DFT results

compound  symmetry  case  theory  remark  result
Ti₂GeN  R-3m  substitutional Si on the Ge site, 1 in 7  r²SCAN  -  lattice constant a 3.026 Å; lattice constant c 19.50 Å; mean distance from the doped site to its 12 nearest neighbours 2.843 Å; change in volume per atom -0.493 %
orthorhombic LaInO3  Pnma  Y substituting for La, 1 in 8  HISS  -  computed widest gap near the Fermi level 5.319 eV; computed gap between filled and empty levels 5.319 eV
ZrRhAs  P-62m  (10-10) surface, 5.7 Å film  r²SCAN  doubtful: the cells may differ in a second way, such as a distortion that only some of them made, so their differences needn't come from the stated change  work function 3.65 eV
TaWIr6  P-6m2  neutral Ir vacancy (site 1 of 2), 24-atom cell  HSE06  -  density of states within about 0.4 eV of the Fermi level 0.336 states/eV per atom
Y₃MnAl₃Ge₂  P-62m  -  r²SCAN  not the ground state  density of states within about 0.2 eV of the Fermi level 0.471 states/eV per atom; spin polarisation near the Fermi level -17.18 %; largest spin moment on one atom 3.083 μB
Fe₂Pt₉Au  P4/mmm  substitutional Ni on the Pt site (site 3 of 4), 1 in 36  r²SCAN  -  lattice constant a 3.904 Å; lattice constant c 11.79 Å; mean distance from the doped site to its 12 nearest neighbours 2.693 Å; change in volume per atom -0.559 %
Fe₃Pt₂Ni  P4/mmm  (110) face, 7.5 Å film  PBEsol  -  mean distance to the nearest neighbour 2.495 Å; distance between the film's outermost nuclei 5.678 Å; shortest distance between two atoms 2.354 Å
Cd₄ZnS₄Te  R3m  (11-20) face, 8.3 Å film  PBEsol  -  surface energy 0.28 J/m²
MgHfTi2O7  C2  -  DD-r²SCANH  -  computed widest gap near the Fermi level 6.711 eV; computed gap between filled and empty levels 6.711 eV
GaAlBAs₃  Cm  (010) face, 9.4 Å film  LDA  -  electron affinity 4.58 eV
TaTe₃  P2₁/m  -  LDA (VWN)  -  computed gap between filled and empty levels 0.000 eV
full-Heusler ZrNi₂In  -  substitutional Hf on the Zr site, 1 in 8  PBEsol  -  density of states within about 0.4 eV of the Fermi level 0.724 states/eV per atom